Crystal  Space group  Method  E$_{form}$ [eV/atom]
tetragonal Y-Ir-Pd compound Y$_{4}$Ir$_{3}$Pd  P4/mmm, no. 123  PBEsol  -0.80